{"formula": "zinc-blende GaP", "sg": "F-43m", "case": "C on Ga's site, with the pure elements as reservoirs", "xc": "rev-vdW-DF2 with HSE06 band edges", "remark": "not checked against measurements", "formation energy for EF in the middle of the band gap [eV]": 4.44, "preferred defect charge q with the electron chemical potential at mid-gap [e]": 0.00}
{"formula": "CaF2 (calcium fluoride)", "sg": "Fm-3m", "case": "Ru at an interstitial site, atoms exchanged with reservoirs of the pure elements", "xc": "DFT-HSE06", "remark": "a lower state may be missing; a hybrid suits this metal reservoir poorly; not checked against measurements", "formation energy for EF in the middle of the band gap [eV]": 4.90, "preferred defect charge q with the electron chemical potential at mid-gap [e]": 1, "defect formation energy of the +4 charge state for EF at the valence band edge [eV]": -8.42, "defect formation energy of the +3 charge state for EF at the valence band edge [eV]": -7.20, "defect formation energy of the +2 charge state for EF at the valence band edge [eV]": -4.02, "defect formation energy of the +1 charge state for EF at the valence band edge [eV]": 0.18}